According to r2SCAN, brownmillerite-type Co<sub>2</sub>Sr<sub>2</sub>O<sub>5</sub> in Ima2 has an E<sub>coh</sub> of 5.13 eV/atom.
At the r2SCAN level, Ni2MnIn in Fm-3m shows an E<sub>coh</sub> of 3.93 eV/atom.
In the lab, Ni3Al (Pm-3m) shows a cohesive energy of 4.62 eV per atom (L1_2). At the r2SCAN level, γ′-trinickel aluminide shows an E<sub>coh</sub> of 4.81 eV/atom.
According to r2SCAN+rVV10, Co<sub>3</sub>Nb in P6<sub>3</sub>mc has an E<sub>coh</sub> of 5.47 eV/atom.
According to r2SCAN+rVV10, Cs₂ZnGe₃S₈ in P2₁/c, #14 (remark: it relaxed far from the starting structure) has an E<sub>coh</sub> of 3.72 eV/atom.
According to r2SCAN, InCsCl<sub>3</sub> in I4/m has an E<sub>coh</sub> of 3.13 eV/atom.
At the r2SCAN+rVV10 level, eta-TiNi3 in P63/mmc shows an E<sub>coh</sub> of 5.38 eV/atom.
Measurements on GeSe (Pnma) find a cohesive energy of 642 kJ/mol (heats of formation). According to r2SCAN, alpha-germanium monoselenide has an E<sub>coh</sub> of 3.40 eV/atom.
According to r2SCAN, Mn<sub>2</sub>Sc Laves phase has an E<sub>coh</sub> of 3.63 eV/atom.
As measured, Ga2S3 (Cc) has a cohesive energy of 3.92 eV per atom (heats of formation). At the r2SCAN+rVV10 level, monoclinic gallium sesquisulfide shows an E<sub>coh</sub> of 3.87 eV/atom.
According to r2SCAN, CoP<sub>2</sub> (cobalt diphosphide) in P2<sub>1</sub>/c has an E<sub>coh</sub> of 4.34 eV/atom.
Experimentally, EuS (Fm-3m) has a cohesive energy of 204.8 kcal/mol (298 K). At the RPA level, rocksalt europium monosulfide in Fm-3m (lattice parameters and atomic positions from r2SCAN+rVV10) shows an E<sub>coh</sub> of 4.77 eV/atom.
At the r2SCAN+rVV10 level, wolframite indium tantalate in P2/c shows an E<sub>coh</sub> of 6.41 eV/atom.
According to RPA, L12 scandium trialuminide in Pm-3m (structure from r2SCAN relaxation) has an E<sub>coh</sub> of 3.87 eV/atom.
According to r2SCAN, NbF<sub>5</sub> (niobium pentafluoride) in C2/m has an E<sub>coh</sub> of 5.14 eV/atom.
At the r2SCAN level, Ba3Sr2Ti5O15 in C2/m shows an E<sub>coh</sub> of 6.45 eV/atom.